Computed values

Rb2MgMnF6 in P4/mmm (+1% biaxial strain in the (001) plane) was studied in LDA+U (remark: not the ground state), where its maximum local spin moment equals 4.548 μ_B.

Sr2CuPBi in P2_1/m was studied in r²SCAN, where its enthalpy of formation equals -0.85 eV atom⁻¹.

Ag2PbTe3 in Cmc21 was studied in r²SCAN (remark: doubtful: it includes the strain energy of another functional's geometry), where its enthalpy of formation equals -0.09 eV atom⁻¹.

Within HSE, ordered AlP0.125As0.5Sb0.375 in R3m is found to have a calculated min. direct gap of 1.206 eV.

MgCePd2P2 in P-3m1 (lattice parameters set to MgCeNi2P2 values) was studied in r²SCAN (remark: doubtful: the gap is so narrow that the bands may be crossed or inverted), where its calculated energy band gap equals 0.10 eV.

Within PET-OMat-S (machine-learned potential), WMo2Ru2 in I4mm is found to have a lowest zone-centre optic mode frequency (negative when imaginary) of 85.56 cm⁻¹.

Within rev-vdW-DF2, TaNb2MoS8 in P-6m2 (uniaxial [1-100] strain of +4.5%) is found to have a density of states N(E) averaged over approximately EF ± 0.4 eV of 0.535 states/eV per atom, an energy difference ΔE with respect to the unstrained lattice of 18.69 meV atom⁻¹ and an axial stress under uniaxial loading (tensile positive) of 7.006 GPa.

Within r²SCAN, CrNbO3 in R-3c is found to have an index of refraction at 589 nm of 1.115, an index of refraction at 193 nm of 1.932 and an extinction coefficient at 193 nm of 1.328.

Nb2CoCu in I4/mmm (uniaxial [110] strain of +1.5%) was studied in HSE, where its average volume per atom equals 14.5 A^3/atom.

MnFe3Co2Ni2 in Amm2 (under an applied pressure of 15 GPa) was studied in GGA-PBEsol, where its net spin moment equals 1.03 μB/atom.

Y3RuSn3Ge2 in P-62m was studied in PET-MAD-S 1.6 (machine-learned potential), where its enthalpy of formation equals -0.72 eV atom⁻¹.

LaAgTiO4 in P4/nmm (under an applied pressure of 6 GPa) was studied in GGA-PBEsol, where its calculated energy band gap equals 1.67 eV.